Calculated properties

According to r2SCAN meta-GGA, ThPtGa (P-62m) has a plasma energy (a) of 2.4 eV and a plasma energy (c) of 3.6 eV.